* CsGaSe2 in C2/c, monoclinic, (010) facet: DFT (r2SCAN) γ_surf 0.10 J m⁻²
* Hf8BC3N4 in R-3m, rhombohedral, (01-12) facet: the study of adsorption in HSE06+D4 (starting from r2SCAN's structures) H* adsorption energy ΔE_ads (hybrid DFT, HSE06+D4) -0.56 eV, N* adsorption energy ΔE_ads (hybrid DFT, HSE06+D4) -0.79 eV, E_ads(H) − E_ads(N) (HSE06+D4) 0.23 eV
* AlSF in P-6m2: DFT (r2SCAN) shear elastic modulus 38 GPa, tensile modulus 101 GPa
* Ta3Re2Au2 in I4/mmm, tetragonal: the RPA on formation and cohesion (on r2SCAN's orbitals) RPA formation energy -0.22 eV/atom, E_coh (RPA) 6.87 eV/atom
* orthorhombic CaTiO3 in Pnma, ion: O, by: vacancy, directions: 1: r2SCAN (on a learned potential's structures, which DFT didn't relax again where its forces were small, with any size correction from that potential's own relaxations) (remark: here with no correction for the supercell's size) migration energy for vacancy-mediated O diffusion along the most favorable pathway 0.39 eV
* La2Co14B in P4_2/mnm, tetragonal: DFT (r2SCAN) cell volume per atom 13.1 A^3/atom
* Mg3GeTa6O20 in Cmm2, (100) surface: DFT (r2SCAN) H2 adsorption energy ΔE_ads in the molecular state from r2SCAN -0.24 eV
* eta-carbide-type Ti4Cu2O: DFT (r2SCAN) (remark: the magnetic order is undecided) largest site-resolved magnetic moment 0.38 μB, net magnetization 0.28 T, unsigned degree of spin polarisation at E_F 23 %, energy advantage of parallel spin alignment over the best alternative arrangement 3 meV per magnetic atom